When AB-type thermal ALD of NiSi (A = Ni(TMEDA)Cl2, B = SiH2I2) on the Ni,Si-terminated NiSi(111) surface (doses: 10 Pa for 2 s then 100 Pa for 10 s, with 5 s purges, tmeda: tetramethylethylenediamine) is calculated with a mean-field microkinetic model on r²SCAN+rVV10//rev-vdW-DF2 (worse than guessing on published processes) (remark: this model missed its lab check; growth from the precursor alone may be false; the model has no sink for the precursor's carbon, so any that stays limits growth; some by-products' volatility is assumed; the precursor may be bound too weakly, as this method favours another spin; no growth of NiSi; that may be false, as this functional puts deposition too far uphill; not yet steady), the net per-cycle Ni growth at 100 °C is 0.011 atoms/nm² and the net per-cycle Si growth at 100 °C is 0.023 atoms/nm².